Computed values

formula  system  functional  remark  shortest distance from the molecule's Hf to an inhibitor's S [Å]  height of the precursor's Hf above the undisturbed layer's top heavy atom [Å]  net Bader charge of the adsorbed molecule [e]
amorphous Si<sub>3</sub>N<sub>4</sub>, surface groups: 4.3 NH<sub>2</sub>/nm² + 4.3 NH/nm²  tetrakis(dimethylamido)hafnium adsorbed on a full inhibitor layer of 1,2-ethanedithiol (bound by ethanedithiol + NH2* → C2H5S2* + NH3; 3.4 per nm²), less one molecule per cell,, 1.16 nm² cell  r2SCAN+rVV10  one patch of a glass that a learned potential made; the reference layer relaxed to a lower form; the slab has a lower form  3.00  1.3  -0.01